Computed values

According to DFT-LDA, ZrTiCrN₃ in P3m1, trigonal (same cell size and shape as ZrTiMoN₃) has a density of states within about 0.2 eV of the Fermi level of 0.468 states/eV per atom, a spin polarisation near the Fermi level of 14.39 % and a largest spin moment on one atom of 2.134 μB.

At the DFT-LDA level, Ti₂MoCN₂ in Imm2, orthorhombic shows a density of states within about 0.2 eV of the Fermi level of 0.413 states/eV per atom.

According to r2SCAN+rVV10, VGe₃ in Pm-3n, cubic has a density of states within about 0.2 eV of the Fermi level of 0.508 states/eV per atom, a spin polarisation near the Fermi level of -8.25 % and a largest spin moment on one atom of 1.851 μB.

At the MS2 level, Ti₂S in P-3m1, trigonal shows a density of states within about 0.2 eV of the Fermi level of 0.414 states/eV per atom and a mean Fermi velocity of 2.363 10⁵ m/s.

At the DFT (PBEsol) level, FePdNiPt in P4/mmm (-2.4% biaxial strain in the (001) plane) shows a density of states within about 0.2 eV of the Fermi level of 0.941 states/eV per atom, a spin polarisation near the Fermi level of -60.25 %, a largest spin moment on one atom of 3.074 μB, an energy relative to the unstrained cell of 14.62 meV/atom and a mean in-plane stress, positive in tension of -7.774 GPa.

According to DFT (r2SCAN), Hf₂N in P4₂/mnm, tetragonal has a density of states within about 0.2 eV of the Fermi level of 0.402 states/eV per atom.

When LaB6 (Pm-3m) is measured, the Young's modulus is 479 GPa (CaB6 type), the C11 is 474 GPa (single crystal, 200 K, ultrasonic), the C12 is 18 GPa (single crystal, 200 K, ultrasonic) and the C44 is 90.1 GPa (single crystal, 300 K, sound velocity). According to DFT-LDA, LaB6 in Pm-3m has a density of states within about 0.2 eV of the Fermi level of 0.117 states/eV per atom, a shear modulus (Hill average) of 138.7 GPa, a Young's modulus (Hill average) of 332.9 GPa, an elastic constant C11 of 500.2 GPa, an elastic constant C12 of 27.79 GPa and an elastic constant C44 of 95.61 GPa.

According to WC, In₂RuFeO₆ in R3, rhombohedral (same cell size and shape as Bi₂RuFeO₆) (remark: doubtful: the average over energy may be far from the value at the Fermi level itself, and can even change the other way) has a density of states within about 0.2 eV of the Fermi level of 0.634 states/eV per atom and a spin polarisation near the Fermi level of 16.11 %.